Compound & Space group & System & Theory & Calculated bandgap [eV] \\
\hline
indium aluminum phosphide In2AlP3 & P-3m1, trigonal & biaxially strained by -3% in the (0001) plane & r2SCAN+rVV10 & 0.00 \\